DFT results

formula & symmetry & case & functional & remark & E_f [eV atom⁻¹] \\
\hline
TiAu2Zn2 & Cmcm & - & r2SCAN+SOC & - & -0.32 \\
Cr2Hf2C3 & C2/m & - & PET-OMat-S (machine-learned potential) & - & -0.61 \\
LaNi3Si2 & P63/mmc & - & OFR2 & doubtful: it includes the strain energy of another functional's geometry & -0.69 \\
HfPd5In4 & P4/mmm & - & vdW-DF3-opt1 & doubtful: it includes the strain energy of another functional's geometry & -0.55 \\
Cs2PbF6 & P-3m1 & - & PET-MAD-S 1.6 (machine-learned potential) & - & -2.68 \\
Au2In3 & P-3m1 & - & vdW-DF3-opt2 & - & -0.15 \\
BaNbRhAs2 & I-4m2 & - & DFT (PBEsol) & - & -0.81 \\
Li2IrI3Br3 & P1 & - & DFT (PBEsol) & doubtful: it includes the strain energy of another functional's geometry & -0.87 \\
VPt3S2Se6 & Pm & two-dimensional structure, 1 layer & HSE06+D3(BJ) & doubtful: it includes the strain energy of another functional's geometry & -0.34 \\
Mg8SbAs3N2 & Amm2 & - & r2SCAN+D4 & doubtful: it includes the strain energy of another functional's geometry & -0.72 \\
ordered ZnTe0.25Se0.75 & R-3m & - & PBEsol+D3 & doubtful: it includes the strain energy of another functional's geometry & -0.43 \\
Ru2CoNi2Al3 & R3m & - & r2SCAN+rVV10 & doubtful: it includes the strain energy of another functional's geometry & -0.49 \\
Y4SeS2 & R-3m & - & hybrid DFT (HSE06) & doubtful: it includes the strain energy of another functional's geometry & -1.86 \\
ordered Hf2Sb0.75As0.25 & Amm2 & - & DFT (PBEsol) & - & -0.55 \\
V4MoIr5 & P4/mmm & - & DFT (r2SCAN) & - & -0.51 \\
Cu2ZnSiSe4 & P1 & - & DFT (r2SCAN) & - & -0.48 \\
FeBi2HfO6 & P21/c & - & DFT (PBEsol) & - & -1.80 \\
AlGaP2Te4Se4 & P1 & - & DFT (r2SCAN) & - & -0.25 \\
La3Y2LuO9 & P3m1 & - & r2SCAN+D3(BJ)-ATM & doubtful: it includes the strain energy of another functional's geometry & -3.51 \\
RhCu2Al3 & P4/mmm & - & TM & doubtful: it includes the strain energy of another functional's geometry & -0.48 \\
Pd3Te2 & R32 & - & DFT (PBEsol) & - & -0.39 \\
Ni2GaP & P21/c & - & MACE-MPA-0 (machine-learned potential) & - & -0.47 \\
LaPtSbO6 & P312 & - & MACE-MPA-0+D3(BJ) (machine-learned potential) & - & -1.99 \\
WMoVSe6 & Cm & - & DFT-LDA & doubtful: it includes the strain energy of another functional's geometry & -0.63 \\